First-principles data

Ru [P6_3/mmc], interstitial Ru, Ru-Ru dumbbell on Ru's site, lowest such form found by DFT (r2SCAN) -> relaxation volume (96-site supercell) 26.7 Å³, vibrational formation entropy 12.8 k_B, Bader charge of the interstitial Ru atom -0.02 e
dissociative electron ionisation of isolated Co(CO)2(NO)(OH2) (products: Co(CO)2(OH2), NO⁺, 2 e⁻) by ωB97M-V//ωB97X-D3(BJ) (remark: not checked against measurements; far from the other functionals; spin-contaminated) -> thermochemical threshold energy at 0 K 11.08 eV